DFT results

r2SCAN+D3(BJ) gives HfS2Te4Zr2 (Cm, no. 8) a mean distance from S to its 3 nearest neighbours of 2.555 Å.
HSE06+D3 predicts that W2MoSe3STe2 (Cm) has a mean distance from S to its 3 nearest neighbours of 2.403 Å and a mean distance from Se to its 3 nearest neighbours of 2.520 Å.